{"formula": "Cs2 Ni1 O6 Te1", "sg": "P-3m1", "case": "P = 12 GPa", "xc": "DFT-PBEsol", "calculated smallest direct gap [eV]": 1.584}
{"formula": "Al3 Au1 Ge2 In3", "sg": "P-62m", "case": "+1.2% (10-10) biaxial strain", "xc": "DFT (LDA)", "density of states within about 0.2 eV of the Fermi level [states/eV per atom]": 0.390}
{"formula": "S6 Se4 Sn4 V1", "sg": "P3m1", "xc": "PBEsol+DMFT", "largest lasting moment of a d shell in the paramagnet [μB]": 1.218, "largest instantaneous moment of a d shell [μB]": 2.037, "mass enhancement of the quasiparticles": 2.139}
{"formula": "silver gallium disulfide", "sg": "R-3m", "case": "+0.75% shear deformation between [11-20] and [1-100]", "xc": "GW (G₀W₀@r2SCAN)", "calculated band gap [eV]": 1.8, "observed": "unstrained AgGaS2 (I-42d): band gap = 2.73 eV"}